{"compound": "reaction AlH3(N(CH3)3)* → AlH2(N(CH3)3)* + H* on Al/Ni-terminated NiAl(110) precovered with 12.8 Al per nm²", "system": "supercell area of 0.94 nm²", "method": "optB88-vdW//rev-vdW-DF2", "remark": "the same calculation in rev-vdW-DF2 missed its lab check on clean surfaces' barriers", "E_a from the adsorbed reactant [eV]": 0.11, "transition-state energy relative to the gas-phase reactant [eV]": -0.99, "transition-state energy relative to that on the clean surface, both referenced to the gas phase [eV]": 0.73}